Simulation summary

crystal; case; method; remark; result
hydroxylated m-ZrO2(-111) surface at a bridging OH coverage of 4.5 nm⁻²; band of the O-H stretch of hydrogen-bonded OH bonded to two Zr (one mode per cell) at the reacting site after the step O-H* + HfCl4 → O-HfCl3* + HCl, lateral cell size 1.3 nm²; rev-vdW-DF2; "not checked against measurements; the product may have lower forms"; integrated IR absorption intensity per cell, polarised along the surface normal 46 km/mol
protonolysis reaction IrH(CO)4(g) + HI(g) → IrI(CO)4(g) + H2(g); -; ωB97X-D3(BJ); -; "R_Ir–H (reacting bond in reactant 1) 1.62 Å; BO_Mayer(Ir–H) of the reacting bond in reactant 1 0.76; Hirshfeld charge q_Ir in reactant 1 -0.02 e; r(H-I) for the reacting bond of reactant 2 1.61 Å; H-I Mayer BO (reacting bond, reactant 2) 0.99"